compound & system & functional & mean bond length from Hf to the ligand's O on N [Å] & average Hf–O_carbonyl distance [angstrom] & average Hf–OH bond length [angstrom] & H-bond count with outer waters (solute as donor) & count of accepted hydrogen bonds from outer-sphere water \\
\hline
aqueous [Hf(C2H3NO2)(OH)4]²⁻ & octahedral, singlet, ligand bound by 1 O on N and 1 carbonyl O; ligand, in any protonation state: acetohydroxamate & B3LYP-D4/C-PCM with 12 explicit outer waters & 2.116 & 2.208 & 2.095 & 4 & 10 \\